Helium diffusing interstitially in Ta (tantalum metal) in #136 (at the highest saddle for diffusion along [001], He next to 5 Ta) was studied in r2SCAN, where its shortest He-Ta distance equals 2.01 Å, its distance of He from the nearest ideal Ta site equals 1.82 Å and its length of He's hop equals 2.00 Å.